Calculated properties

r²SCAN+rVV10 run on amorphous phase of GeSe2, one NH3 molecule, at the bottleneck of one simulation cell, centered 2.56 Å from the nearest atom of the unperturbed glass, shortest guest–host contact H···Se 2.45 Å (remark: a learned potential made the glass; a lower path may be missing) finished: diffusion jump length λ = 1.1 Å, largest net host-atom displacement for the hop across the barrier = 1.2 Å, single-jump Ea from the less stable side (coarser settings) = 0.30 eV, energy barrier for that single jump from its lower-energy side at coarser settings = 0.38 eV